Simulation summary

PBEsol predicts that off-center Cl on Al's site in Al5Mo (R-3c) (the 18e Al site) (remark: not checked against measurements) has a relative formation energy of Cl (most stable site = 0) under extreme Al-rich conditions, at which a native defect forms at no energy cost of 1.00 eV, a relative formation energy of Cl (most stable site = 0) under extreme Mo-rich conditions, at which a native defect forms at no energy cost of 0.00 eV and an E_f − E_f,min for Cl sites at mid-range chemical potentials of 0.00 eV. r2SCAN predicts that Cl on Al's site in Al3Lu (Pm-3m) (remark: not checked against measurements) has a relative formation energy of Cl (most stable site = 0) under extreme Al-rich conditions, at which a native defect forms at no energy cost of 0.59 eV, a relative formation energy of Cl (most stable site = 0) under extreme Lu-rich conditions, at which a native defect forms at no energy cost of 0.00 eV and an E_f − E_f,min for Cl sites at mid-range chemical potentials of 0.00 eV. r2SCAN gives the point defect Cl(i) in Ru2Si (Pnma) (remark: not checked against measurements; a host atom left its site as it relaxed; may not be converged with the cell's size) a relative formation energy of Cl (most stable site = 0) under extreme Ru-rich conditions, at which a native defect forms at no energy cost of 2.65 eV, a relative formation energy of Cl (most stable site = 0) under extreme Si-rich conditions, at which a native defect forms at no energy cost of 2.46 eV and an E_f − E_f,min for Cl sites at mid-range chemical potentials of 2.11 eV. r2SCAN predicts that Cl on Al's site in RhAl (Pm-3m) (remark: not checked against measurements) has a relative formation energy of Cl (most stable site = 0) under extreme Rh-rich conditions, at which a native defect forms at no energy cost of 0.00 eV, a relative formation energy of Cl (most stable site = 0) under extreme Al-rich conditions, at which a native defect forms at no energy cost of 1.64 eV and an E_f − E_f,min for Cl sites at mid-range chemical potentials of 0.00 eV. r2SCAN predicts that off-center Cl on Al's site in AlHf (Cmcm) (remark: not checked against measurements) has a relative formation energy of Cl (most stable site = 0) under extreme Hf-rich conditions, at which a native defect forms at no energy cost of 0.00 eV, a relative formation energy of Cl (most stable site = 0) under extreme Al-rich conditions, at which a native defect forms at no energy cost of 0.00 eV and an E_f − E_f,min for Cl sites at mid-range chemical potentials of 0.00 eV. r2SCAN predicts that a substitutional Cl impurity in ruthenium (Ru) (#194) (remark: not checked against measurements) has a defect formation energy relative to the lowest-energy Cl site of 0.00 eV. RPBE gives off-center Cl on Al's site in AlZr3 (Pm-3m) (remark: not checked against measurements) a relative formation energy of Cl (most stable site = 0) under extreme Zr-rich conditions, at which a native defect forms at no energy cost of 0.00 eV, a relative formation energy of Cl (most stable site = 0) under extreme Al-rich conditions, at which a native defect forms at no energy cost of 1.00 eV and an E_f − E_f,min for Cl sites at mid-range chemical potentials of 0.22 eV. RPBE gives interstitial Cl in MoSi2 (I4/mmm) (remark: not checked against measurements; may not be converged with the cell's size) a relative formation energy of Cl (most stable site = 0) under extreme Mo-rich conditions, at which a native defect forms at no energy cost of 5.72 eV, a relative formation energy of Cl (most stable site = 0) under extreme Si-rich conditions, at which a native defect forms at no energy cost of 5.23 eV and an E_f − E_f,min for Cl sites at mid-range chemical potentials of 4.38 eV. r2SCAN predicts that off-center Cl on Ni's site in Ni2Al3 (P-3m1) (remark: not checked against measurements) has a relative formation energy of Cl (most stable site = 0) under extreme Ni-rich conditions, at which a native defect forms at no energy cost of 0.00 eV, a relative formation energy of Cl (most stable site = 0) under extreme Al-rich conditions, at which a native defect forms at no energy cost of 0.00 eV and an E_f − E_f,min for Cl sites at mid-range chemical potentials of 0.00 eV. RPBE gives the point defect Cl(i) in AlPd (P213) (remark: not checked against measurements; a host atom left its site as it relaxed; may not be converged with the cell's size) a relative formation energy of Cl (most stable site = 0) under extreme Pd-rich conditions, at which a native defect forms at no energy cost of 2.93 eV, a relative formation energy of Cl (most stable site = 0) under extreme Al-rich conditions, at which a native defect forms at no energy cost of 2.80 eV and an E_f − E_f,min for Cl sites at mid-range chemical potentials of 2.20 eV. r2SCAN predicts that the point defect Cl(i) in Al3Zr (zirconium trialuminide) (Pm-3m) (remark: not checked against measurements) has a relative formation energy of Cl (most stable site = 0) under extreme Al-rich conditions, at which a native defect forms at no energy cost of 3.27 eV, a relative formation energy of Cl (most stable site = 0) under extreme Zr-rich conditions, at which a native defect forms at no energy cost of 2.53 eV and an E_f − E_f,min for Cl sites at mid-range chemical potentials of 2.59 eV. r2SCAN predicts that the point defect Cl(Si) in RuSi (ruthenium monosilicide) (Pm-3m) (remark: not checked against measurements) has a relative formation energy of Cl (most stable site = 0) under extreme Ru-rich conditions, at which a native defect forms at no energy cost of 0.00 eV, a relative formation energy of Cl (most stable site = 0) under extreme Si-rich conditions, at which a native defect forms at no energy cost of 0.41 eV and an E_f − E_f,min for Cl sites at mid-range chemical potentials of 0.00 eV. r2SCAN gives the point defect Cl(i) in Ag (silver) (Fm-3m) (remark: not checked against measurements) a defect formation energy relative to the lowest-energy Cl site of 1.97 eV. r2SCAN gives the point defect Cl(i) in Al3Ru2 (I4/mmm) (remark: not checked against measurements) a relative formation energy of Cl (most stable site = 0) under extreme Ru-rich conditions, at which a native defect forms at no energy cost of 2.79 eV, a relative formation energy of Cl (most stable site = 0) under extreme Al-rich conditions, at which a native defect forms at no energy cost of 1.71 eV and an E_f − E_f,min for Cl sites at mid-range chemical potentials of 2.07 eV. RPBE gives interstitial Cl in Ni2Si (Pnma) (remark: not checked against measurements) a relative formation energy of Cl (most stable site = 0) under extreme Ni-rich conditions, at which a native defect forms at no energy cost of 3.39 eV, a relative formation energy of Cl (most stable site = 0) under extreme Si-rich conditions, at which a native defect forms at no energy cost of 2.01 eV and an E_f − E_f,min for Cl sites at mid-range chemical potentials of 2.36 eV. r2SCAN predicts that off-center Cl on Cu's site in AlCu (C2/m) (4i Wyckoff site of Cu, closest atom Al at a distance of 2.49 Å, unit cell with β = 125°) (remark: not checked against measurements; a host atom left its site as it relaxed) has a relative formation energy of Cl (most stable site = 0) under extreme Cu-rich conditions, at which a native defect forms at no energy cost of 0.60 eV, a relative formation energy of Cl (most stable site = 0) under extreme Al-rich conditions, at which a native defect forms at no energy cost of 0.30 eV and an E_f − E_f,min for Cl sites at mid-range chemical potentials of 0.30 eV. r2SCAN gives the point defect Cl(i) in WSi2 (tungsten disilicide) (I4/mmm) (remark: not checked against measurements; may not be converged with the cell's size) a relative formation energy of Cl (most stable site = 0) under extreme W-rich conditions, at which a native defect forms at no energy cost of 6.35 eV, a relative formation energy of Cl (most stable site = 0) under extreme Si-rich conditions, at which a native defect forms at no energy cost of 6.07 eV and an E_f − E_f,min for Cl sites at mid-range chemical potentials of 4.97 eV. RPBE gives off-center Cl on Pd's site in PdSi (palladium monosilicide) (Pnma) (remark: not checked against measurements) a relative formation energy of Cl (most stable site = 0) under extreme Pd-rich conditions, at which a native defect forms at no energy cost of 2.39 eV, a relative formation energy of Cl (most stable site = 0) under extreme Si-rich conditions, at which a native defect forms at no energy cost of 0.00 eV and an E_f − E_f,min for Cl sites at mid-range chemical potentials of 1.05 eV. r2SCAN predicts that the point defect Cl(i) in Ta (tantalum) (Im-3m) (remark: not checked against measurements) has a defect formation energy relative to the lowest-energy Cl site of 0.00 eV. RPBE predicts that Cl on Rh's site in Rh2Si (Pnma) (the 4c Rh site whose nearest neighbor is Si at 2.47 Å) (remark: not checked against measurements) has a relative formation energy of Cl (most stable site = 0) under extreme Rh-rich conditions, at which a native defect forms at no energy cost of 1.97 eV, a relative formation energy of Cl (most stable site = 0) under extreme Si-rich conditions, at which a native defect forms at no energy cost of 0.00 eV and an E_f − E_f,min for Cl sites at mid-range chemical potentials of 0.02 eV. RPBE gives off-center Cl on Au's site in AuAl (P21/m) (the 2e Au site whose nearest neighbor is Al at 2.61 Å, cell with β = 92°) (remark: not checked against measurements) a relative formation energy of Cl (most stable site = 0) under extreme Au-rich conditions, at which a native defect forms at no energy cost of 0.00 eV, a relative formation energy of Cl (most stable site = 0) under extreme Al-rich conditions, at which a native defect forms at no energy cost of 0.00 eV and an E_f − E_f,min for Cl sites at mid-range chemical potentials of 0.00 eV. RPBE predicts that off-center Cl on Al's site in Pd2Al3 (P-3m1) (the 1a Al site) (remark: not checked against measurements) has a relative formation energy of Cl (most stable site = 0) under extreme Pd-rich conditions, at which a native defect forms at no energy cost of 0.92 eV, a relative formation energy of Cl (most stable site = 0) under extreme Al-rich conditions, at which a native defect forms at no energy cost of 2.30 eV and an E_f − E_f,min for Cl sites at mid-range chemical potentials of 1.57 eV. PBEsol predicts that the point defect Cl(i) in Al3V (vanadium trialuminide) (I4/mmm) (D0_22 structure) (remark: not checked against measurements; a host atom left its site as it relaxed) has a relative formation energy of Cl (most stable site = 0) under extreme Al-rich conditions, at which a native defect forms at no energy cost of 3.88 eV, a relative formation energy of Cl (most stable site = 0) under extreme V-rich conditions, at which a native defect forms at no energy cost of 2.33 eV and an E_f − E_f,min for Cl sites at mid-range chemical potentials of 2.75 eV. RPBE predicts that interstitial Cl in OsSi (Pm-3m) (remark: not checked against measurements; may not be converged with the cell's size) has a relative formation energy of Cl (most stable site = 0) under extreme Os-rich conditions, at which a native defect forms at no energy cost of 5.25 eV, a relative formation energy of Cl (most stable site = 0) under extreme Si-rich conditions, at which a native defect forms at no energy cost of 5.11 eV and an E_f − E_f,min for Cl sites at mid-range chemical potentials of 4.31 eV.